First-principles data

r²SCAN with HSE06 band edges predicts that the ErAs/InP(110) metal-semiconductor junction (remark: this method failed a lab check: a barrier's change between two contacts on one III–V crystal; this method failed a lab check: a barrier's change between two nitrides or other such compounds on Si or Ge; 4f levels left out) has an n-type Schottky barrier height of 0.419 eV and a p-type Schottky barrier height of 0.917 eV.
r²SCAN+rVV10 with HSE06 band edges gives the HgCdO2(11-1)/SrNb2O6(011) interface a VBO (film relative to the substrate) of 0.488 eV and a CBO (film relative to the substrate) of -2.17 eV.
r²SCAN+rVV10 gives the AlInN2(010) [wurtzite (10-10)]/AgInO2(11-20) interface an interfacial work of separation of 2.31 J m⁻², a shortest film–substrate distance of 2.09 Å and an interface dipole potential of 0.704 eV.
r²SCAN+rVV10 predicts that the Al(110)/AgCu2PS4(110) interface, lattice match 4 has a shortest film–substrate distance of 2.23 Å and an interface dipole potential of -0.339 eV.
r²SCAN+rVV10 with HSE06 band edges predicts that the Tb(0001)/AlN(0001)A interface (remark: this method failed a lab check: a barrier's change between two metals on one substrate; 4f levels left out) has an n-type Schottky barrier height of 2.92 eV and a p-type Schottky barrier height of 2.72 eV.
r²SCAN+rVV10 with HSE06 band edges gives the Al4C3(0001)/La4Ti3O12(0001) interface a VBO (film relative to the substrate) of 3.61 eV and a CBO (film relative to the substrate) of 1.26 eV.
r²SCAN+rVV10 predicts that the In(001)/ZrAl3(101) interface, lattice match 3 has an interfacial work of separation of 2.11 J m⁻², a shortest film–substrate distance of 2.80 Å and a Φ(film) − Φ(substrate) of -0.158 eV.
r²SCAN+rVV10 predicts that the Ca4Al6O13(100)/BaSnO3(100) interface has an interfacial work of separation of 1.67 J m⁻², a shortest film–substrate distance of 1.79 Å and an interface dipole potential of -0.240 eV.
r²SCAN+rVV10 with HSE06 band edges gives K(110) on a BaF2(111) substrate an n-type Schottky barrier height of 1.36 eV.
r²SCAN+rVV10 gives the Ni3Se2(01-12)/Ba3W2O9(01-12) interface (remark: this method failed a lab check: work of separation) an interfacial work of separation of 0.400 J m⁻².
r²SCAN+rVV10 with HSE06 band edges predicts that the SiSe2(100)/InSbS3(001) interface has a VBO (film relative to the substrate) of 0.164 eV and a CBO (film relative to the substrate) of 0.668 eV.
r²SCAN predicts that trigonal Mn2Co3Si (P-3m1) has a mean atomic volume of 11.1 Å³/atom.
r²SCAN+rVV10 gives the InP(100)/CaHBr(001) interface an interfacial work of separation of 0.201 J m⁻², a shortest film–substrate distance of 3.29 Å and an interface dipole potential of 0.348 eV.
r²SCAN gives MgTi on top of amorphous ZrO2 (remark: a learned potential made the glass; this method failed a lab check: effective work function on HfO₂) a metal gate effective work function of 3.57 eV.
r²SCAN+rVV10 with HSE06 band edges gives the B6As(01-12)/monoclinic BiVO4(11-1) interface a VBO (film relative to the substrate) of 1.32 eV and a CBO (film relative to the substrate) of 1.58 eV.
r²SCAN+rVV10 predicts that the K3AuO(110)/MgB7(011) interface has an interfacial work of separation of 1.20 J m⁻², a shortest film–substrate distance of 1.92 Å and an interface dipole potential of -3.79 eV.
r²SCAN+rVV10 with HSE06 band edges gives P4/nmm PbBrF(001) on P63/mmc MoTe2(0001) a VBO (film relative to the substrate) of -2.49 eV and a CBO (film relative to the substrate) of -0.439 eV.
r²SCAN+rVV10 gives the Ti6O(10-10)/Mg(10-10) interface an interfacial work of separation of 2.58 J m⁻², a shortest film–substrate distance of 2.13 Å and a Φ(film) − Φ(substrate) of -0.338 eV.
r²SCAN+rVV10 predicts that the AlInP2(100) [zincblende (110)]/MoSe2(0001) interface, lattice match 2 has an interfacial work of separation of 0.268 J m⁻², a shortest film–substrate distance of 3.32 Å and an interface dipole potential of 0.0361 eV.
r²SCAN+rVV10 gives the SrMg2N2(0001)/BeTe(110) interface an interfacial work of separation of 0.294 J m⁻², a shortest film–substrate distance of 3.05 Å and an interface dipole potential of -0.145 eV.
r²SCAN+rVV10 with HSE06 band edges gives the SiC(100) [F-43m]/SrTiO3(100) interface, lattice match 2 a VBO (film relative to the substrate) of 1.91 eV and a CBO (film relative to the substrate) of 0.795 eV.
r²SCAN+rVV10 predicts that the hexagonal C(0001)/AlInAs2(100) [zincblende (110)] interface has a shortest film–substrate distance of 3.56 Å and an interface dipole potential of -0.286 eV.
r²SCAN+rVV10 gives the Ta2AlC(0001)/BiCuS2(001) interface a shortest film–substrate distance of 2.40 Å and an interface dipole potential of 0.194 eV.
r²SCAN+rVV10 gives the Ti(10-10)/ZrSiO4(110) interface (remark: this method failed a lab check: work of separation) an interfacial work of separation of 2.59 J m⁻².